rock-salt MgS
functional: r²SCAN
energy difference ΔE with respect to the P42/mnm phase: -49.74 meV/atom